First-principles data

With HSE06//r²SCAN+rVV10, we obtain for the reaction F(g) → F(surface) on initially bare Ge(100), with buckled dimers (p(2×2)), after adsorbing 3.1 F per nm² (1.28 nm² cell) (remark: r2SCAN+rVV10 missed its lab check on metals) a mean reaction energy (from zero up to this coverage) of -4.45 eV.
Calculations on the reaction HF(g) → HF(surface, split or whole) on initially bare InP(110), after adsorbing 8.2 HF per nm² (1.47 nm² cell) with rev-vdW-DF2//r²SCAN+rVV10 (remark: r2SCAN+rVV10 missed its lab check on metals; a rebuilt layer, which a real surface needn't reach) yield a mean reaction energy (from zero up to this coverage) of -0.84 eV and a mean reaction energy (from 6.1 per nm² up to this coverage) of -0.67 eV.
Calculations on the reaction HF(g) → HF(surface, split or whole) on Si(110) terminated with 1 ML H (one per top Si atom) and loaded with 2.4 HF/nm² (1.25 nm² slab cell) with rev-vdW-DF2//r²SCAN+rVV10 (remark: r2SCAN+rVV10 missed its lab check on metals; a rebuilt layer, which a real surface needn't reach) yield a mean reaction energy (from zero up to this coverage) of -0.93 eV and a mean reaction energy (from 1.6 per nm² up to this coverage) of -0.99 eV.
With RPBE//r²SCAN+rVV10, we obtain for the reaction F(g) → F(surface) on initially unpassivated aluminum (110) surface with fluorine adsorbed to an areal density of 1.1 atoms/nm² (0.90 nm² slab cell) (remark: r2SCAN+rVV10 missed its lab check) a mean reaction energy (from zero up to this coverage) of -5.14 eV.
With r²SCAN+rVV10, we obtain for the reaction HF(g) → HF(surface, split or whole) on initially bare Si0.5Ge0.5(100), with buckled dimers (p(2×2)), after adsorbing 6.5 HF per nm² (1.23 nm² slab cell) (remark: this method missed its lab check on metals; a rebuilt layer, which a real surface needn't reach; one random arrangement of the alloy) a mean reaction energy (from zero up to this coverage) of -2.15 eV and a mean reaction energy (from 4.9 per nm² up to this coverage) of -1.41 eV.
Calculations on the reaction HF(g) → HF(surface, split or whole) on initially bare rutile TiO2(110), after adsorbing 3.5 HF per nm² (1.15 nm² cell) with r²SCAN+rVV10 (remark: not checked against measurements; a rebuilt layer, which a real surface needn't reach; sensitive to the slab's thickness) yield a mean reaction energy (from zero up to this coverage) of -1.63 eV and a mean reaction energy (from 2.6 per nm² up to this coverage) of -1.55 eV.
Calculations on the reaction 1/2 I2(g) → I(surface) on I-covered NiAl(110) at a coverage of 13.0 I atoms/nm², starting from the clean surface (0.92 nm² slab cell) with RPBE//r²SCAN+rVV10 (remark: r2SCAN+rVV10 missed its lab check; a rebuilt layer, which a real surface needn't reach) yield a mean reaction energy (from zero up to this coverage) of -0.32 eV and a mean reaction energy (from 8.7 per nm² up to this coverage) of 0.57 eV.
With RPBE//r²SCAN+rVV10, we obtain for the reaction HCl(g) → HCl(surface, split or whole) on HCl-adsorbed aminated monoclinic HfO2(001) (3.8 HCl/nm² on a surface with 3.8 bridging NH2/nm² and 3.8 bridging OH/nm²) (1.05 nm² slab cell) (remark: not checked against measurements; a rebuilt layer, which a real surface needn't reach; the starting surface has a lower form) a mean reaction energy (from zero up to this coverage) of -1.05 eV and a mean reaction energy (from 1.9 per nm² up to this coverage) of -0.52 eV.
Calculations on the reaction NH2(surface) + HCl(g) → Cl(surface) + NH3(g) on AlN(0001), with NH2 on three in four of the top Al atoms and NH3 on the rest, after replacing 1.0 NH2 per nm² by Cl (1.00 nm² cell) with rev-vdW-DF2//r²SCAN+rVV10 (remark: not checked against measurements; the polar slab has an unscreened field) yield a mean reaction energy (from zero up to this coverage) of -1.09 eV.
With r²SCAN+rVV10, we obtain for the reaction O(surface) + F2(g) → 2 F(surface) + 1/2 O2(g) on initially bare wurtzite ZnO(10-10) after O → 2 F substitution of 6.0 O per nm² (1.34 nm² slab cell) (remark: not checked against measurements) a mean reaction energy (from zero up to this coverage) of -4.88 eV.
Calculations on the reaction HCl(g) → HCl(surface, split or whole) on initially bare β-Si3N4(10-10), after adsorbing 4.5 HCl per nm² (1.32 nm² cell) with r²SCAN+rVV10 (remark: not checked against measurements; a rebuilt layer, which a real surface needn't reach) yield a mean reaction energy (from zero up to this coverage) of -3.85 eV and a mean reaction energy (from 3.0 per nm² up to this coverage) of -3.00 eV.
With HSE06//r²SCAN+rVV10, we obtain for the reaction HCl(g) → HCl(surface, split or whole) on HCl/α-Al2O3(0001) adsorption system (0.7 molecules nm⁻², initially clean surface) (1.37 nm² slab cell) (remark: not checked against measurements) a mean reaction energy (from zero up to this coverage) of -2.04 eV.